DFT results

- clean Si(001)-(2×1), reaction SiH2(g) → SiH2* (addition to dangling bonds; the Si atom bridges the two sites) at neighbouring atoms of two dimers in one row (bare Si and bare Si), 2.36 nm² cell: r²SCAN+rVV10 zero-point correction to the activation barrier (from the adsorbed state) -0.04 eV